DFT results

formula & method & remark & intrinsic activation energy of the surface step, from the adsorbed reactant [eV] & transition-state energy relative to the gas-phase reactant [eV] \\
\hline
dissociation of adsorbed Al(N(CH$_3$)$_2$)2(Cp) into adsorbed Al(N(CH$_3$)$_2$)2 and adsorbed Cp on Al/Sc-terminated Al$_3$Sc(111) & optB88-vdW//rev-vdW-DF2 & the same calculation in rev-vdW-DF2 missed its lab check & 0.30 & -1.96 \\